hydroxylated (-111) face of monoclinic-phase HfO2 bearing 2.3 terminal and 2.3 bridging OH groups per square nanometer, F atom (bonded to C; F-C 1.36 Å; one of 4 alike) of intact adsorbed hexafluorobutadiene, θ = 0.76 nm⁻² / PBEsol ΔSCF on r2SCAN+rVV10 geometries (remark: not checked against measurements; a bond of the surface opens) / F 1s CLS relative to gas-phase C4F6 (F bonded to C, averaged over 4 atoms) -2.59 eV
fluorinated wurtzite ZnO(10-10) with 11.9 F per nm², F atom (bonded to Mo, and to Zn of the surface; one of 2 alike) of intact adsorbed MoF6, θ = 0.75 nm⁻² / r2SCAN ΔSCF on r2SCAN+rVV10 geometries (remark: not checked against measurements; the surface is metastable, as it has a lower form; partly dissociated, with a bond stretched by over 18%; at best metastable, as a reacted form is lower; a bond of the surface opens) / F 1s core-level shift (CLS) from the line of F bound to Mo in gas-phase MoF6 -1.48 eV / initial-state component of the F 1s binding energy shift with respect to F bound to Mo in gaseous MoF6 -0.41 eV / final-state contribution to the F 1s core-level shift relative to F bonded to Mo in gas-phase MoF6 -1.07 eV